RPBE//rev-vdW-DF2 predicts that CH3* on Mo(321) at an acac precoverage of 1.8 nm⁻² (1.67 nm² cell, acac: acetylacetonate) (remark: the same calculation in rev-vdW-DF2 missed its lab check on clean surfaces; the layer has a lower arrangement that the search missed; the clean surface's cell may differ in width) has a change in adsorption energy from the clean surface (positive if weaker) of 0.11 eV.

RPBE//rev-vdW-DF2 gives CH2OH(ads) on Ru(0001) at a preadsorbed DMBD coverage of 1.3 nm⁻² (1.59 nm² cell, dmbd: 2,3-dimethylbutadiene) (remark: the same calculation in rev-vdW-DF2 missed its lab check on clean surfaces; the clean surface's cell may differ in width) a change in adsorption energy from the clean surface (positive if weaker) of 0.16 eV.